Computed values

Calculations on S on O's site next to Sn on Si's site in α-quartz SiO2 (space group P3221) (charge -1, spin 1/2, about C1 symmetry, nucleus: O with 1 Si at 1.57 Å and 1 Sn at 2.00 Å, 2.0 Å from the atom with the most spin) with DD-PBE0 on HSE06 geometries yield a ¹⁷O hyperfine coupling (A<sub>xx</sub> + A<sub>yy</sub> + A<sub>zz</sub>)/3 of -13.8 MHz, a ¹⁷O anisotropic HFCC A<sub>aniso</sub> (A∥ = A<sub>iso</sub> + 2A_aniso) of -1.43 MHz, a ¹⁷O quadrupole coupling constant of -5.11 MHz and an atomic spin population (Voronoi partitioning) of 0.007 electrons.
Calculations on a chromium-on-hafnium substitution in ordered Hf<sub>0.5</sub>Zr<sub>0.5</sub>O<sub>2</sub> (space group Pc) (total magnetic moment 2 μB for q = 0 and 3 μB for q = -1) with DFT (r2SCAN) yield a configuration coordinate displacement ΔQ for the 0/-1 transition of 2.32 amu^½ Å and a maximum ionic displacement between the 0 and -1 charge states of 0.23 Å.
Calculations on thermal ALD of Ti5Si3 on Si/Ti-terminated Ti5Si3(0001) from TiCl4, then SiH3N(CH3)2 (doses: 10 Pa for 2 s then 100 Pa for 10 s, with 5 s purges) with a mean-field microkinetic model on r2SCAN+rVV10//rev-vdW-DF2 (worse than guessing on published processes) (remark: this model missed its lab check; some by-products' volatility is assumed; no growth of Ti5Si3; that may be false, as this functional puts deposition too far uphill; not yet steady) yield a net GPC (Si, 200 °C) of 0.00 atoms/nm² and a net GPC (Ti, 200 °C) of 0.00 atoms/nm².
With r2SCAN+rVV10, we obtain for one Ti atom on free-standing pristine monolayer h-BN, at 6% biaxial tension (where it lands) (remark: this method missed its lab check) a normal distance to the central plane of the 2D layer of 1.92 Å.
Calculations on the reaction Mo(CO)6* → Mo(CO)5* + CO* on Mo(321) precovered with 10.8 H per nm² (1.67 nm² cell) with optB88-vdW//rev-vdW-DF2 (remark: the same calculation in rev-vdW-DF2 missed its lab check on clean surfaces' barriers; the saddle has no imaginary mode on a rigid slab) yield a TS energy vs. gas-phase reactant of -3.04 eV.
With ωB97M-V/SMD//B3LYP-D4, we obtain for the first transition state in the aqueous cleavage of the Si-O bond of Si-OH at a corner of the cube Si8O12, whose other corners bear H (a cluster model of SiO2) by H3PO4 (3 further explicit waters, etchant at 1 mol/L, associative path; at this point: Si-O forms) a Wiberg bond index of the Si–O bond to the leaving group of 0.73, a charge of the central Si in Knizia's intrinsic atomic orbital scheme of 1.91 e, a leaving O atom charge (IAO) of -0.86 e and a Wiberg bond index (WBI) for the incipient Si–O bond of 0.25.
With DFT (r2SCAN), we obtain for GaSb (space group F-43m) (under a constant hydrostatic pressure of 8 GPa, in shear on (111) along [11-2], other stresses relaxed, stress and strain counted from the hydrostatic state) a bond distance r_Ga–Sb (bond with the largest elongation, shear strain 17.5%) of 2.581 Å, a bond distance r_Ga–Sb (bond with the largest elongation, shear strain 21%) of 2.584 Å, a bond distance r_Ga–Sb (bond with the largest elongation, shear strain 24.5%) of 2.589 Å and a bond distance r_Ga–Sb (bond with the largest elongation, shear strain 28%) of 2.593 Å.
With PBE0-D3(BJ) on r2SCAN+rVV10 geometries, we obtain for the reaction La-O + HBr → La-Br + H-O of one molecule with one La-O bond in amorphous La2Si2O7 (at one 2.41 Å bond picked for a low transition state, with the attacked La bonded to 7 O, and the leaving O to 1 Si and 2 La at angles of 97° and 121° to the bond) (remark: a learned potential made the glass) a computed HOMO–LUMO gap at Γ of the initial molecule-free cell of 6.68 eV.